First-principles data

crystal & space group & system & theory & remark & extrinsic diffusion activation energy (fixed vacancy concentration) [eV] \\
\hline
Mo$_3$Si & Pm-3n & vacancy-mediated Be diffusion, substitutional on the Mo site, paired with V_Mo & PBEsol on r2SCAN geometries & the same calculation in r2SCAN missed its lab check; an upper bound & 1.45 \\
Al$_3$Ti & I4/mmm & vacancy-mediated Re diffusion, initial configuration Re on Al site plus V(Al), ground-state pair has Re shifted to the Ti site & r2SCAN meta-GGA & this method missed its lab check & 0.94 \\
HfN & Fm-3m & vacancy-mediated Ir diffusion, substitutional on the N site, paired with V_N & optB86b-vdW on r2SCAN geometries & the same calculation in r2SCAN missed its lab check & 3.28 \\
IrO$_2$ & P4$_2$/mnm & vacancy-mediated Fe diffusion, substitutional on the Ir site, paired with V_Ir & r2SCAN meta-GGA & this method missed its lab check; a saddle isn't fully relaxed; a lower path may be missing & 4.91 \\
CW$_2$ & P-31m & vacancy-mediated Pt diffusion, substitutional on the W site, paired with V_W & PBEsol on r2SCAN geometries & the same calculation in r2SCAN missed its lab check & 2.62 \\
V2N & P-31m & Au migration by the vacancy mechanism, on V's site, paired with a vacancy of V & PBEsol on r2SCAN geometries & the same calculation in r2SCAN missed its lab check & 2.24 \\
IrSi & Pnma & vacancy-mediated vanadium diffusion, Ir sublattice, paired with V_Ir, lattice parameters b < a < c & RPBE on r2SCAN geometries & the same calculation in r2SCAN missed its lab check; an upper bound & 2.75 \\
AlCV$_2$ & P6$_3$/mmc & vacancy-mediated Fe diffusion, substitutional on the Al site, paired with V_Al & PBEsol on r2SCAN geometries & the same calculation in r2SCAN missed its lab check & 1.02 \\
AlRu & Pm-3m & vacancy-mediated Nb diffusion, initial configuration Nb on Ru site plus V(Ru), ground-state pair has Nb shifted to the Al site & r2SCAN meta-GGA & this method missed its lab check; an upper bound & 2.10 \\
N$_3$Nb$_4$ & I4/mmm & vacancy-mediated Ge diffusion, substitutional on the Nb site, paired with V_Nb & PBEsol on r2SCAN geometries & the same calculation in r2SCAN missed its lab check & 3.09 \\
ZrN & Fm-3m & Bi migration by the vacancy mechanism, on Zr's site, paired with a vacancy of Zr & r2SCAN meta-GGA & this method missed its lab check & 3.93 \\
B$_2$Zr & P6/mmm & vacancy-mediated Hf diffusion, substitutional on the Zr site, paired with V_Zr & PBEsol on r2SCAN geometries & the same calculation in r2SCAN missed its lab check; may not be converged with the cell's size & 6.30 \\
Al$_3$Ni$_2$ & P-3m1 & vacancy-mediated Fe diffusion, substitutional on the Ni site, paired with V_Ni & PBEsol on r2SCAN geometries & the same calculation in r2SCAN missed its lab check; the whole cell distorts, so it may depend on the cell's size & 2.71 \\
Si$_2$Ti & Cmcm & vacancy-mediated Zr diffusion, substituting for Ti, with an Ti vacancy partner, cell setting a < c < b & PBEsol on r2SCAN geometries & the same calculation in r2SCAN missed its lab check; an upper bound & 5.66 \\
NbSi$_2$ & P6$_2$22 & vacancy-mediated Na diffusion, substitutional on the Si site, paired with V_Si & RPBE on r2SCAN geometries & the same calculation in r2SCAN missed its lab check & 0.71 \\
C$_2$SiTi$_3$ & P6$_3$/mmc & vacancy-mediated Zn diffusion, substitutional on the Si site, paired with V_Si & RPBE on r2SCAN geometries & the same calculation in r2SCAN missed its lab check & 0.80 \\
RhSi & Pnma & vacancy-mediated Ni diffusion, Rh sublattice, paired with V_Rh, lattice parameters b < a < c & r2SCAN meta-GGA & this method missed its lab check & 2.64 \\
NTa & P-62m & vacancy-mediated Ca diffusion, substitutional on the Ta site, paired with V_Ta & optB86b-vdW on r2SCAN geometries & the same calculation in r2SCAN missed its lab check; may not be converged with the cell's size & 4.18 \\
RuSi & Pm-3m & vacancy-mediated La diffusion, substitutional on the Ru site, paired with V_Ru & RPBE on r2SCAN geometries & the same calculation in r2SCAN missed its lab check; an upper bound & 2.03 \\
NV & P-6m2 & vacancy-mediated Zr diffusion, on the V sublattice, in a pair with one V vacancy & r2SCAN meta-GGA & this method missed its lab check; a structure wasn't relaxed in its final electronic state & 1.70 \\
Al$_3$Ru$_2$ & I4/mmm & vacancy-mediated Os diffusion, substitutional on the Al site, paired with V_Al & PBEsol on r2SCAN geometries & the same calculation in r2SCAN missed its lab check; an upper bound & 0.38 \\
AlNi & Pm-3m & vacancy-mediated Os diffusion, initial configuration Os on Al site plus V(Al), ground-state pair has Os shifted to the Ni site & RPBE on r2SCAN geometries & the same calculation in r2SCAN missed its lab check; a lower, disordered structure isn't counted; an upper bound & 1.55 \\
CTa$_2$ & P-3m1 & vacancy-mediated Ga diffusion, substitutional on the Ta site, paired with V_Ta & r2SCAN meta-GGA & this method missed its lab check & 2.90 \\
CTa & Fm-3m & vacancy-mediated Sb diffusion, substitutional on the C site, paired with V_C & r2SCAN meta-GGA & this method missed its lab check; may not be converged with the cell's size & 3.53 \\
N$_2$TaTi & I4$_1$/amd & vacancy-mediated Mn diffusion, ordered compound, not a random alloy, X_N–V_N pair (X = migrating atom) & r2SCAN meta-GGA & this method missed its lab check; a lower path may be missing & 1.84 \\
MoP & P-6m2 & vacancy-mediated Y diffusion, substitutional on the Mo site, paired with V_Mo & r2SCAN meta-GGA & this method missed its lab check; a structure wasn't relaxed in its final electronic state & 3.79 \\
NiSi$_2$ & Fm-3m & vacancy-mediated Ru diffusion, substitutional on the Ni site, paired with V_Ni & PBEsol on r2SCAN geometries & the same calculation in r2SCAN missed its lab check; an upper bound & 3.98 \\
AlRh & Pm-3m & vacancy-mediated Na diffusion, substitutional on the Al site, paired with V_Al & r2SCAN meta-GGA & this method missed its lab check; an upper bound & 2.34 \\
CZr & Fm-3m & vacancy-mediated Pt diffusion, substitutional on the C site, paired with V_C & RPBE on r2SCAN geometries & the same calculation in r2SCAN missed its lab check & 2.92 \\
Al$_2$Au & Fm-3m & vacancy-mediated Bi diffusion, substitutional on the Al site, paired with V_Al & r2SCAN meta-GGA & this method missed its lab check; an upper bound & 0.52 \\
AlCTi$_2$ & P6$_3$/mmc & vacancy-mediated Zn diffusion, substitutional on the Al site, paired with V_Al & RPBE on r2SCAN geometries & the same calculation in r2SCAN missed its lab check & 0.75 \\
CNb & Fm-3m & vacancy-mediated Hf diffusion, substitutional on the Nb site, paired with V_Nb & r2SCAN meta-GGA & this method missed its lab check & 5.21 \\